Crystal & Symmetry & Functional & Reflectance dip wavelength [nm] & dip reflectance [%] \\
\hline
tetragonal GaVTi₂ & P4/mmm, #123 & DFT-r2SCAN & 510 & 50 \\
orthorhombic Ga₂In₄Sr & Cmmm, #65 & DFT-r2SCAN & 480 & 70 \\
cubic Zn₂Mo & Fd-3m, #227 & DFT-r2SCAN & 620 & 54 \\
trigonal In₆PdSr₂ & P-3m1, #164 & DFT-r2SCAN & 420 & 52 \\
hexagonal MoAs (molybdenum monoarsenide) & P-6m2, #187 & DFT-r2SCAN & 600 & 44 \\
tetragonal CuPd₄Sc₅ & P4/mmm, #123 & DFT-r2SCAN & 440 & 21 \\
orthorhombic ZnCuRuMg & Pmmm, #47 & DFT-r2SCAN & 410 & 48 \\
Ca2NiSi & Amm2 & DFT-r2SCAN & 440 & 34 \\
hexagonal Zn₃PtPd₂Mg₃ & P-62m, #189 & DFT-r2SCAN & 420 & 44 \\
Mg2Ag3Ga & Cmmm & DFT-r2SCAN & 560 & 68 \\
hexagonal AlCo₃Sc₂ & P6₃/mmc, #194 & DFT-r2SCAN & 580 & 56 \\
tetragonal ZnSc₂Si₂ & P4/mbm, #127 & DFT-r2SCAN & 570 & 46 \\